1. C impurity at the Sigma 3 (112) symmetric tilt boundary about [1-10] in bcc W, areal solute density 1/0.74 nm⁻²: r2SCAN (remark: not checked against measurements) free-surface segregation energy from an interstitial site in bulk W (negative if bound) (solute left where the cleavage finds it) -1.94 eV